Calculated properties

At the r2SCAN level, one S atom captured by the Si monovacancy in orthorhombic Ni2Si in Pnma, no. 62 (S neighboring 9 Ni, incl. Si vacancy formation, μ_S from S2(g), μ_Si from pure Si) (remark: not checked against measurements) shows a solution energy without ZPE correction of 1.27 eV and an E_sol (with ZPE) of 1.30 eV. According to PBEsol on r2SCAN geometries, a Na_i center in cubic NiSi2 in Fm-3m, no. 225 (remark: not checked against measurements) has a solution energy of Na relative to bulk Na of 3.24 eV. According to r2SCAN+rVV10 on rescaled r2SCAN geometries, one S atom captured by the Al monovacancy in tetragonal TiAlN2 in I41/amd, no. 141 (S coordinated by 2 N, one Ti_Al antisite, vacancy formation included, S from H2S releasing H2, removed Al referenced to elemental Al) (remark: not checked against measurements) has a solution energy without ZPE correction of 6.18 eV and a dissolution energy with r2SCAN zero-point correction of 6.12 eV. At the PBEsol on r2SCAN geometries level, a Be_i center in cubic HfN in Fm-3m, no. 225 (remark: not checked against measurements; it pushes an atom of N off its site) shows a solution energy of Be relative to bulk Be of 5.17 eV. According to HSE06 on r2SCAN geometries, interstitial Co in amorphous Sc2O3 (q = +1 e, Fermi level in mid-gap, arithmetic mean over the global-minimum sites of the cells) (remark: not checked against measurements; a learned potential made the glass) has a solution energy referenced to the isolated Co atom of -2.77 eV. According to RPBE on r2SCAN geometries, a Cu_Al center in cubic Mo3Al in Pm-3n, no. 223 (remark: not checked against measurements) has a dissolution energy of Cu with elemental bulk Cu and Al as reference states of 1.36 eV. According to r2SCAN+rVV10 on r2SCAN geometries, densified a-SiO2 with one extra Co atom (q = +3 e, Fermi level in mid-gap, arithmetic mean over the global-minimum sites of the cells) (remark: not checked against measurements; the glass is a bond-switching model; charge or spin leaves the guest in some cells) has a solution energy relative to bulk Co of 7.40 eV and a solution energy referenced to the isolated Co atom of 2.51 eV. According to HSE06 on r2SCAN geometries, an extra Ge atom in phosphosilicate glass with one P to eight Si (charge +2, Fermi level at mid-gap, mean over cells' lowest sites) (remark: not checked against measurements; the glass is a bond-switching model) has a solution energy referenced to the isolated Ge atom of -1.35 eV.